DFT results

| Crystal | Case | Functional | Remark | Result |
|---|---|---|---|---|
| fluorinated monoclinic HfO2(-111) surface (18.3 F/nm²) | surface Hf atom (bonded to 4 F and 4 O; 2.2 Å below the adsorbate-free surface's top heavy atom) beside intact adsorbed MeSH, surface coverage 0.76 nm⁻² | PBEsol ΔSCF on r2SCAN+rVV10 geometries | its lab check passed, but had no case like this; the surface is metastable, as it has a lower form; its calibration, in a metal, may not carry over; a bond of the surface opens; less sure for a transition metal in a compound | EB(Hf 4f7/2) (adsorbate-free surface E_vac = 0, calibrated to one experimental line) 24.23 eV |
| elementary step Ru(acac)3* → Ru(CH3C(O)CHC(CH2)O)(acac)2* + H* on Ru(0001) with 15.7 Zn nm⁻² preadsorbed | 1.59 nm² cell, acac: acetylacetonate | optB88-vdW//rev-vdW-DF2 | the same calculation in rev-vdW-DF2 missed its lab check on clean surfaces' barriers; it binds differently on the clean surface | change in apparent activation energy relative to the clean surface, both measured from the gas phase 3.55 eV |
| Ge(001)-(2×1) with all other surface sites capped by H | reaction Si3H8(g) → SiH(SiH3)2* + H* (dissociative adsorption; SiH(SiH3)2 goes to the Ge atom and H to the Sn atom) at the two atoms of one dimer (bare Ge and bare Sn), periodic surface cell, 2.56 nm² | transition-state theory on rev-vdW-DF2//r2SCAN+rVV10 | r2SCAN+rVV10 missed its lab check on barriers; a lower path may exist | log10(rate/s⁻¹) per free site from the gas at 1 Torr, 300 °C -1.5; log10(rate/s⁻¹) per free site from the gas at 1 Torr, 400 °C -1.1; log10(rate/s⁻¹) per free site from the gas at 1 Torr, 500 °C -0.8; log10(k/s⁻¹) from the adsorbed state at 300 °C 6.1; log10(k/s⁻¹) from the adsorbed state at 400 °C 7.2; log10(k/s⁻¹) from the adsorbed state at 500 °C 7.9 |
| amorphous In-Ga-Zn oxide (In:Ga:Zn = 3:2:1) | O atom (bonded to 2 In and 2 Zn; to 3 In and 1 Zn without the defect; 2.80 Å from the defect) at interstitial H (charge -1; as a hydroxyl; nearest metals Ga at 2.3 Å, Zn at 2.6 Å, In at 2.7 Å, Ga at 2.7 Å and Ga at 3.0 Å) | HSE06 on r2SCAN geometries | such values missed their lab check; a learned potential made the glass; it may ionize in a larger cell; metals trap two of the electrons, and in HSE06 such forms are almost never as stable as charge +1 | C_Q (e²qQ/h) of ¹⁷O 2.92 MHz |
| Ge(111), with one H on each top Ge atom | etch step (*Ge)2GeF2 → the surface without it + GeF2(g) (GeF2 leaving; once the site has reacted with 1 HF), 1.25 nm² cell | r2SCAN+rVV10 | the saddle covers only part of the step; the saddle may be that of another motion; so low a frequency is only rough | lower bound on the imaginary frequency of the transition state 36 1/cm |
| hydroxylated hexagonal La2O3(0001) at a coverage of 10.0 OH per nm² | reaction O-H* + O-La(iPrCp)2* → (O)2La(iPrCp)* + iPrCpH (later ligand exchange; following O-H* + La(iPrCp)3 → O-La(iPrCp)2* + iPrCpH; the grafted La is bonded to one O and two OH of the surface), periodic surface cell, 1.20 nm² | RPBE//r2SCAN+rVV10 | r2SCAN+rVV10 missed its lab check on barriers | activation barrier 0.82 eV; activation energy of the reverse reaction starting from the adsorbed products 0.15 eV; energetic span of the reaction path, desorption included (largest rise from any state to a later one) 0.82 eV |
| amorphous SiO2 on monolayer MoS2 | Mo atom (bonded to 5 S at 2.36 to 2.37 Å; 2.4 Å from the defect's centre; 2.9 Å into the monolayer MoS2 from the other interface) at an S vacancy (charge +1; spin moment 1 μB; 1.5 Å into the monolayer MoS2 from the interface) in a stack | HSE06 on HSE06+D3(BJ) geometries | one small model of the interface; includes a wider rearrangement of the stack; atoms move off their sites | ground-state intrinsic atomic orbital (IAO) charge on the molybdenum atom 0.42 e |
| Au at the coincidence interface of Cu(111) with Si-terminated 3C-SiC(111) | most stable site, one solute atom per 0.72 nm², matched at 13:9 surface cells, rotated by 13.9°, SiC strained by -1.4% and -1.4% | r2SCAN | an idealized interface, with no sites tried inside the SiC | nearest Si neighbour distance from the Au solute 2.37 Å; nearest Cu neighbour distance from the Au solute 2.59 Å; net atomic charge of the Au solute (Bader) -0.92 e; atomic magnetic moment of the Au solute, Hirshfeld partitioning 0.00 Bohr magnetons; V_Vor(Au solute) 13.1 Å3 |
| aqueous oxidation of the Si-H bond of Si(CH3)3-H (a cluster model of hydrogen-rich SiC or SiCO) by HO2⁻ | microsolvated by 3 additional waters, etchant at 1 mol L⁻¹, alternative to the lowest-energy path found, oxidation in a single step | ωB97M-V/C-PCM//B3LYP-D4 | this method missed its lab check | Gibbs free energy barrier at 25 °C (largest rise from the reactants or any preceding minimum) 110.5 kJ mol⁻¹ |
| clean (110)-oriented GaAs surface | C atom (bonded to 3 H and Ga; C-Ga 1.96 Å) of intact adsorbed GaMe3, surface coverage 0.74 nm⁻² | HSE06 ΔSCF on r2SCAN+rVV10 geometries | not checked against measurements; at best metastable, as a reacted form is lower | C 1s XPS chemical shift vs. gas-phase Ga(CH3)3 (C bonded to 3 H and Ga) -1.45 eV |
| amorphous 1:2:1 indium-gallium-zinc oxide | Ga atom (neighbours O at 1.85, 1.96, 1.97 and 2.19 Å; H at 1.60 Å; nearest metal Ga at 3.04 Å; 1.6 Å from the defect) at interstitial H (charge -1; as H on metal; nearest metals Ga at 1.6 Å, Zn at 2.1 Å, In at 2.8 Å, Zn at 3.0 Å and Zn at 3.2 Å) | LAK ΔSCF on r2SCAN geometries | not checked against measurements; a learned potential made the glass; usually not the lowest form at this charge; without the cell's charged background, about 0.2 eV higher per unit of positive charge | core-electron binding energy shift ΔCEBE of Ga 2p from the Ga mean in the defect-free film -0.29 eV |
| a-Al2O3/a-InGaZnO4 stack | Al atom (bonded to 3 O at 1.75 to 1.78 Å and 1 N at 1.84 Å; bonded to the added N; 1.7 Å into the amorphous Al2O3 from the interface) at an O vacancy with 2 N in place of 2 O beside it (charge +2; 0.6 Å into the amorphous Al2O3 from the interface) in a stack | HSE06 | one small model of the interface; includes a wider rearrangement of the stack; an unsure alignment; atoms move off their sites | ground-state intrinsic atomic orbital (IAO) charge on the aluminum atom 1.31 e |
| β-ZrF4(100) with one added ZrF4 unit | reaction Zr(OH)3* + F* → ZrF(OH)3(g) at the added Zr atom (originally bonded to 6 F), 1.54 nm^2 surface supercell | HSE06-D3(BJ)//r2SCAN+rVV10 | not checked against measurements | E_des(etch product) 2.46 eV |
| clean (001) face of ZrO2 in the monoclinic phase | surface Zr atom (bonded to 5 O, and to O of the adsorbate; 0.9 Å below the adsorbate-free surface's top heavy atom) beside reacted MeOH (split into CH3O (on Zr) and H (on O)), surface coverage 0.93 nm⁻² | PBEsol ΔSCF on r2SCAN+rVV10 geometries | its lab check passed, but had no case like this; the surface is metastable, as it has a lower form; its calibration, in a metal, may not carry over; other products may be lower; less sure for a transition metal in a compound | EB(Zr 3d5/2) (adsorbate-free surface E_vac = 0, calibrated to one experimental line) 186.90 eV |
| fluorinated m-ZrO2(-111) with 18.0 F/nm² | reaction Zr(CH3CN)* + 4 F* → Zr vacancy + ZrF4(CH3CN)(g) at a top Zr atom (originally bonded to 6 F; already out on the surface, 6.4 Å from its lattice site), reconstructed surface, 1.33 nm² cell | rev-vdW-DF2//r2SCAN+rVV10 | not checked against measurements; includes a rearrangement of the surface; the surface has many rebuilt forms, and lower ones may exist; the surface is metastable, as it has a lower form | E_des(etch product) 2.55 eV |
| gaseous Mo(CO)5(thf)⁺ | cation of: pentacarbonyl(tetrahydrofuran)molybdenum | ωB97M-V//ωB97X-D3(BJ) | - | 2S+1 (ground state) 2 |